Simulation summary

- MgZnO2 (Pmc21) with Mo on 12.5% of the Zn sites (2.6×10²¹ cm⁻³), ordered alloy, periodic array of neutral dopants, at the undoped r2SCAN lattice, site symmetry m, no spin-orbit coupling: HSE06 on r²SCAN geometries (remark: not checked against measurements; the host is distorted throughout the cell; another form is close in energy, and other methods may prefer it; the valence band edge is ill-defined) mean energy of the lowest minority-spin Mo d level in the conduction band (above the valence band edge) 5.75 eV, bottom of the lowest minority-spin Mo d level in the conduction band (above the valence band edge) 5.04 eV, top of the lowest minority-spin Mo d level in the conduction band (above the valence band edge) 6.78 eV, filling of the lowest minority-spin Mo d level in the conduction band 0.0 %, share on Mo of the lowest minority-spin Mo d level in the conduction band 63 %